* Na3Tl3CdCl8 [R-3m]: r2SCAN+rVV10 hole mass (in the ab plane) 3.0 m_e, hole mass (along c) 0.46 m_e
* Na2PbZnF8 [Cmmm]: DFT (r2SCAN) hole mass (along a) 2.4 m_e, hole mass (along c) 11 m_e
* CaBiS2F [P4/nmm]: r2SCAN+rVV10 hole mass (in the ab plane) 0.12 m_e, hole mass (along c) 17 m_e
* CsMoF4 [P2_1/c]: r2SCAN+U hole mass (at 2° from the normal to the bc plane) 26 m_e
* Rb3KCr2Cl9 [P-3m1]: r2SCAN+U+rVV10 hole mass (in the ab plane) 1.6 m_e, hole mass (along c) 2.6 m_e
* K2Zn6O7 [P4_2/mnm]: DFT (r2SCAN) hole mass (along c) 0.88 m_e
* Hg2IBr3 [Pmm2]: r2SCAN+rVV10 hole mass (along a) 0.47 m_e, hole mass (along c) 11 m_e, hole mass (along b) 42 m_e
* C4H10INO [P2_1/c]: r2SCAN+rVV10 hole mass (normal to the bc plane) 8.6 m_e, hole mass (along b) 22 m_e, hole mass (along c) 40 m_e
* Pb4Sb6S13 [C2/m]: r2SCAN+rVV10 hole mass (along b) 0.39 m_e, hole mass (at 2° from the normal to the ab plane) 11 m_e, hole mass (at 2° from a) 29 m_e
* LiAlB14 [Imma]: DFT (r2SCAN) hole mass (along b) 0.54 m_e, hole mass (along c) 1.1 m_e, hole mass (along a) 1.1 m_e
* Hg2SiF8 [C2/m]: DFT (r2SCAN) hole mass (along c) 0.89 m_e, hole mass (normal to the bc plane) 42 m_e
* K3HgF6 [P2_1/c]: DFT (r2SCAN) hole mass (along b) 4.7 m_e, hole mass (along a) 5.9 m_e